## trigonal LaScAlN$_{3}$ in P3m1, no. 156, fixed YScAlN$_{3}$ cell
WC results
DOS near E$_{F}$ (about ±0.2 eV): 0.081 states/eV per atom

## ZrHf3Si4 in Pmm2
PBE results
DOS near E$_{F}$ (about ±0.2 eV): 0.451 states/eV per atom

## trigonal Cd$_{2}$OTe in P3m1, no. 156, under 2 GPa pressure
MS2 results
DOS near E$_{F}$ (about ±0.2 eV): 0.244 states/eV per atom

## Pb5SiC2 in P3m1, +0.75% biaxial strain in the (0001) plane
PBEsol results
DOS near E$_{F}$ (about ±0.2 eV): 0.461 states/eV per atom
strain energy: 0.985 meV per atom
mean in-plane stress (negative in compression): 1.103 GPa